Calculated properties

## AgCuHgSiSe₄ (I4̄, #82)
a search for surface states (r2SCAN) results
remark: a narrow gap among heavy atoms, without spin-orbit coupling
theoretical energy depth to which empty surface states extend into the bandgap: 0.00 eV
theoretical extension of filled surface states into the gap from the valence band edge: 0.00 eV
theoretical energy range of the band gap covered by surface states: 0.00 eV

## Al₂GeSe (I4̄2d, #122)
a search for surface states (r2SCAN) results
remark: may differ on a face or cut of like energy
theoretical energy depth to which empty surface states extend into the bandgap: 0.46 eV
theoretical extension of filled surface states into the gap from the valence band edge: 0.07 eV
theoretical energy range of the band gap covered by surface states: 0.53 eV

## Er2Sn2O7 (Fd-3m)
a search for surface states (r2SCAN) results
remark: may differ on a face or cut of like energy; a learned potential puts a cut that couldn't be used 0.37 J/m² lower; 4f levels left out
theoretical energy depth to which empty surface states extend into the bandgap: 1.81 eV
theoretical extension of filled surface states into the gap from the valence band edge: 1.03 eV
theoretical energy range of the band gap covered by surface states: 2.85 eV

## CuAl3P2Se2 (P-4m2)
a search for surface states (r2SCAN+rVV10) results
theoretical energy depth to which empty surface states extend into the bandgap: 0.01 eV
theoretical extension of filled surface states into the gap from the valence band edge: 0.00 eV
theoretical energy range of the band gap covered by surface states: 0.01 eV

## sulvanite-type copper tantalum telluride
a search for surface states (r2SCAN+rVV10) results
theoretical energy depth to which empty surface states extend into the bandgap: 0.07 eV
theoretical extension of filled surface states into the gap from the valence band edge: 0.00 eV
theoretical energy range of the band gap covered by surface states: 0.07 eV

## germanium (Ge)
a search for surface states (r2SCAN) results
remark: may differ on a face or cut of like energy
theoretical energy depth to which empty surface states extend into the bandgap: 0.27 eV
theoretical extension of filled surface states into the gap from the valence band edge: 0.00 eV
theoretical energy range of the band gap covered by surface states: 0.27 eV

## CuPtSbS₃ (P2₁2₁2₁, #19)
a search for surface states (r2SCAN) results
theoretical energy depth to which empty surface states extend into the bandgap: 0.00 eV
theoretical extension of filled surface states into the gap from the valence band edge: 0.00 eV
theoretical energy range of the band gap covered by surface states: 0.00 eV

## CNAS (Ca₃Al₃NbSi₂O₁₄)
a search for surface states (r2SCAN) results
theoretical energy depth to which empty surface states extend into the bandgap: 0.00 eV
theoretical extension of filled surface states into the gap from the valence band edge: 1.10 eV
theoretical energy range of the band gap covered by surface states: 1.10 eV

## Er₃Cu₃Sb₄ (I4̄3d, #220)
a search for surface states (r2SCAN) results
remark: may differ on a face or cut of like energy; a narrow gap among heavy atoms, without spin-orbit coupling; 4f levels left out
theoretical energy depth to which empty surface states extend into the bandgap: 0.00 eV
theoretical extension of filled surface states into the gap from the valence band edge: 0.40 eV
theoretical energy range of the band gap covered by surface states: 0.40 eV

## barium zincate (BaZnO₂) (P3₁21, #152)
a search for surface states (r2SCAN) results
remark: may differ on a face or cut of like energy
theoretical energy depth to which empty surface states extend into the bandgap: 0.00 eV
theoretical extension of filled surface states into the gap from the valence band edge: 0.55 eV
theoretical energy range of the band gap covered by surface states: 0.55 eV

## tetrarooseveltite (bismuth arsenate)
a search for surface states (r2SCAN) results
remark: may differ on a face or cut of like energy
theoretical energy depth to which empty surface states extend into the bandgap: 0.00 eV
theoretical extension of filled surface states into the gap from the valence band edge: 0.00 eV
theoretical energy range of the band gap covered by surface states: 0.00 eV

## Cu₂ZnSiTe₂S₂ (C2, #5)
a search for surface states (r2SCAN) results
theoretical energy depth to which empty surface states extend into the bandgap: 0.00 eV
theoretical extension of filled surface states into the gap from the valence band edge: 0.00 eV
theoretical energy range of the band gap covered by surface states: 0.00 eV

## Cd4BeS5 (I-4)
a search for surface states (r2SCAN) results
remark: may differ on a face or cut of like energy
theoretical energy depth to which empty surface states extend into the bandgap: 0.00 eV
theoretical extension of filled surface states into the gap from the valence band edge: 0.02 eV
theoretical energy range of the band gap covered by surface states: 0.02 eV

## HoInS₂ (R3̄m, #166)
a search for surface states (r2SCAN+rVV10) results
remark: 4f levels left out
theoretical energy depth to which empty surface states extend into the bandgap: 0.00 eV
theoretical extension of filled surface states into the gap from the valence band edge: 0.00 eV
theoretical energy range of the band gap covered by surface states: 0.00 eV

## MgBeS₂ (I4̄2d, #122)
a search for surface states (r2SCAN) results
remark: may differ on a face or cut of like energy
theoretical energy depth to which empty surface states extend into the bandgap: 0.00 eV
theoretical extension of filled surface states into the gap from the valence band edge: 0.01 eV
theoretical energy range of the band gap covered by surface states: 0.01 eV

## PbHfS₃ (Pnma, #62)
a search for surface states (r2SCAN+rVV10) results
theoretical energy depth to which empty surface states extend into the bandgap: 0.00 eV
theoretical extension of filled surface states into the gap from the valence band edge: 0.00 eV
theoretical energy range of the band gap covered by surface states: 0.00 eV